Simulation summary

Zn16CuY2 (space group R3m); r²SCAN; absorptive part of the interband relative permittivity at 0.5 eV 129; absorptive part of the interband relative permittivity at 0.75 eV 63; absorptive part of the interband relative permittivity at 1 eV 37; absorptive part of the interband relative permittivity at 1.25 eV 27; absorptive part of the interband relative permittivity at 1.5 eV 25; absorptive part of the interband relative permittivity at 2 eV 22
AgMg2Ge2 (space group P4/mbm); r²SCAN (remark: metallic, and in good metals electrons carry most of the heat); Pugh's ductility index (B/G) 3.01; longitudinal wave speed cL 4.31 km s⁻¹; transverse acoustic velocity 2.07 km s⁻¹; mean sound velocity vm 2.32 km s⁻¹; Debye characteristic temperature 259 K; minimum lattice thermal conductivity 0.66 W/(m K)
In3NiCa3Si2 (space group P-62m); r²SCAN; small-sphere absorption in water over the 400–700 nm range 16 μm²/μm³; small-sphere absorption in water over the 700–1350 nm range 4.1 μm²/μm³
ZnBa2GeO (space group P21/m); r2SCAN+rVV10; effective mass of electrons 0.58 m_0
C17H18Br2N2O (space group C2/c); r2SCAN+rVV10; energy above the hull (EAH) 261 meV per atom; cohesive energy 4.78 eV per atom; mass density 1.80 g/cm^3
Zr4Mo3 (space group P6/mmm); r²SCAN; real part ε1 of the complex permittivity for 633 nm light -7.1; optical dielectric constant (imaginary part, 633 nm) 36
CoSrF4 (space group Ama2); r2SCAN+U; average volume per atom 14.2 A^3/atom
C4H8AgNO2S (space group P212121); r2SCAN+rVV10; ⟨V_Bader⟩(Ag) 21.8 Å^3; ⟨V_Bader⟩(C) 7.5 Å^3; ⟨V_Bader⟩(O) 15.7 Å^3; ⟨V_Bader⟩(N) 12.0 Å^3; ⟨V_Bader⟩(H) 5.1 Å^3; ⟨V_Bader⟩(S) 23.6 Å^3
Cs3AlH6 (space group Fm-3m); r2SCAN shifted to the HSE06 gap; energy at which direct absorption first reaches 10 per micrometre 4.64 eV; α at 589 nm (direct transitions only) 0.00 per μm; ideal solar cell efficiency η (thickness L = 0.5 μm, direct absorption) 0.0 %
YPSe2S2 (space group P-1); r2SCAN+rVV10; Pugh's ductility index (B/G) 1.94; longitudinal wave speed cL 3.30 km s⁻¹; transverse acoustic velocity 1.82 km s⁻¹; mean sound velocity vm 2.03 km s⁻¹; Debye characteristic temperature 207 K; minimum lattice thermal conductivity 0.45 W/(m K)
YSiSe3 (space group P21/c); r²SCAN; average Bader charge of Y 2.00 e; average Bader charge of Si 1.68 e; average Bader charge of Se -1.23 e
Dy2SmRb3Se6 (space group C2/m); r2SCAN+rVV10; hole effective mass along the a axis 0.52 m_0; hole effective mass along the b axis 0.52 m_0; hole effective mass perpendicular to the ab plane 3.4 m_0
C3H9B3Cl9N3Si3 (space group R3c); HSE06; calculated minimum direct band gap 6.33 eV; calculated electronic band gap Eg with SOC included 6.32 eV
Y4AuAl3 (space group P4/mmm); r²SCAN; ρλ product along the least favorable axis 34.7 ×10⁻¹⁶ Ω m²
Rb4OIBr (space group Cmcm); r2SCAN+rVV10; me*[100] 0.37 m_0; me* along c 0.37 m_0; electron effective mass along [010] 0.43 m_0
LiLaC2N4 (space group P21/m); r²SCAN; nitrogen 2p occupation number per atom 3.9; normalized first moment of the occupied N 2p projected density of states about the VBM -3.03 eV